| formula | symmetry | method | volume [Å³ per atom] |
|---|---|---|---|
| Ga4Al2N4SbP | Cm | r2SCAN | 14.6 |
| triclinic Co₃Pt₆NiPd₂ | P-1 | EAM (force field) | 13.6 |